DFT results

CrFe2S4 in Cm
functional: r2SCAN
remark: doubtful: the cells may be in different spin or electronic states, so their differences needn't come from the stated change
mass density: 4.180 g/cc
mean NN distance: 2.382 Å
cell parameter a: 12.44 Å
unit cell dimension b: 3.495 Å
c: 6.038 Å
angle β between the conventional lattice vectors a and c: 117.9 deg

Cr2V5Zr in I4/mmm
functional: r2SCAN
mass density: 6.809 g/cc
mean NN distance: 2.612 Å
cell parameter a: 6.022 Å
c: 6.051 Å
average distance from the Zr site to its 8 nearest neighbors: 2.612 Å

TiCu2Sr2Se5 in C2/m
functional: r2SCAN
mass density: 5.394 g/cc
mean NN distance: 2.549 Å
cell parameter a: 13.42 Å
unit cell dimension b: 3.991 Å
c: 9.538 Å
angle β between the conventional lattice vectors a and c: 116.1 deg

Cr2VTi3N2 in P-3m1
functional: r2SCAN
remark: doubtful
mass density: 5.388 g/cc
mean NN distance: 2.234 Å
cell parameter a: 2.930 Å
c: 27.07 Å
average distance from the Cr site to its 12 nearest neighbors: 2.852 Å

TiVPd10 in C2/m
functional: r2SCAN
mass density: 10.86 g/cc
mean NN distance: 2.709 Å
cell parameter a: 7.796 Å
unit cell dimension b: 7.853 Å
c: 6.126 Å
angle β between the conventional lattice vectors a and c: 108.6 deg

Pt4CoFe5 in Cmmm
functional: PBEsol
mass density: 14.41 g/cc
mean NN distance: 2.579 Å
cell parameter a: 3.763 Å
unit cell dimension b: 18.63 Å
c: 3.677 Å
average distance from the Pt site to its 12 nearest neighbors: 2.645 Å

LiAlSe2 in Cm
functional: HSE06
mass density: 3.447 g/cc
mean NN distance: 2.357 Å

C5H13Cl3N2Mg in P21
functional: HSE06+D3
mass density: 1.449 g/cc
mean NN distance: 1.264 Å
cell parameter a: 6.941 Å
unit cell dimension b: 8.151 Å
c: 9.706 Å
angle β between the conventional lattice vectors a and c: 104.6 deg

Ti2HfSe6 in C2/m
functional: r²SCAN+rVV10
mass density: 5.949 g/cc
mean NN distance: 2.565 Å
cell parameter a: 13.77 Å
unit cell dimension b: 3.628 Å
c: 8.750 Å
angle β between the conventional lattice vectors a and c: 107.2 deg

Co5Ta in P-62m
functional: r2SCAN
mass density: 11.29 g/cc
mean NN distance: 2.486 Å
cell parameter a: 4.449 Å
c: 4.080 Å
average distance from the Co site to its 12 nearest neighbors: 2.541 Å

ordered Fe3Sn0.5Ge0.5 in P4/mmm
functional: r2SCAN
mass density: 8.306 g/cc
mean NN distance: 2.603 Å
cell parameter a: 3.769 Å
c: 7.409 Å
average distance from the Sn site to its 12 nearest neighbors: 2.691 Å

IrTlS2 in P6_3/mmc
functional: r2SCAN
mass density: 9.346 g/cc
mean NN distance: 2.598 Å
cell parameter a: 3.661 Å
c: 14.11 Å
average distance from the Tl site to its 6 nearest neighbors: 3.187 Å

ordered Rb0.5K0.5As3 in I422
functional: PBEsol
mass density: 3.642 g/cc
mean NN distance: 2.586 Å
cell parameter a: 7.437 Å
c: 9.465 Å
average distance from the As site to the atoms in its nearest-neighbour shell: 2.263 Å

LaTaSbO6 in P312
functional: PBEsol
mass density: 6.889 g/cc
mean NN distance: 2.066 Å
cell parameter a: 5.445 Å
c: 5.048 Å
average distance from the Ta site to its 6 nearest neighbors: 2.006 Å

Ba2Pt2Pd2P3 in I-4m2
functional: r2SCAN
mass density: 8.805 g/cc
mean NN distance: 2.628 Å
cell parameter a: 4.330 Å
c: 19.53 Å
average distance from the Ba site to its 15 nearest neighbors: 3.301 Å

ZnCu2Ca2 in Immm
functional: r2SCAN
mass density: 4.380 g/cc
mean NN distance: 2.731 Å
cell parameter a: 4.251 Å
unit cell dimension b: 5.366 Å
c: 9.062 Å
average distance from the Cu site to its 4 nearest neighbors: 2.595 Å

In2BaO4 in R-3m
functional: r²SCAN+rVV10
mass density: 5.992 g/cc
mean NN distance: 2.119 Å
cell parameter a: 3.843 Å
c: 28.02 Å
average distance from the Ba site to its 6 nearest neighbors: 2.632 Å

D03 Fe3Si, AFM stacking of FM (110) layers
functional: PBEsol
mass density: 7.646 g/cc
mean NN distance: 2.398 Å
observed: Fe3Si (Fm-3m): density 7.191 g/cm³ (single crystal, 293 K)

Al2Ni2La in P4/nmm
functional: r2SCAN
mass density: 5.868 g/cc
mean NN distance: 2.580 Å
cell parameter a: 4.267 Å
c: 9.644 Å
average distance from the Ni site to the atoms in its nearest-neighbour shell: 2.443 Å

GaPdNb6 in P-3
functional: r2SCAN
mass density: 8.861 g/cc
mean NN distance: 2.647 Å
cell parameter a: 7.312 Å
c: 8.906 Å

Pt2Ni4Fe6Mn3 in P-1
functional: PBEsol
remark: doubtful
mass density: 11.21 g/cc
mean NN distance: 2.453 Å
cell parameter a: 4.320 Å
unit cell dimension b: 4.325 Å
c: 10.40 Å
average distance from the Pt site to its 12 nearest neighbors: 2.542 Å

Ca5Cd4Al in P4/mmm
functional: r2SCAN
mass density: 4.101 g/cc
mean NN distance: 3.278 Å
cell parameter a: 3.804 Å
c: 18.95 Å
average distance from the Cd site to the atoms in its nearest-neighbour shell: 3.439 Å

SnZnV4C2 in P-6m2
functional: r2SCAN
mass density: 6.765 g/cc
mean NN distance: 2.215 Å
cell parameter a: 2.999 Å
c: 12.98 Å
average distance from the V site to its 3 nearest neighbors: 2.027 Å

Ag in Fm-3m
functional: PBEsol
mass density: 10.77 g/cc
mean NN distance: 2.866 Å
cell parameter a: 4.053 Å
average distance from the Ag site to its 12 nearest neighbors: 2.866 Å
observed: density 10490 kg/m³, or 10.49 g/cm³ (>99% pure), a = 4.086 Å (fcc, 298 K)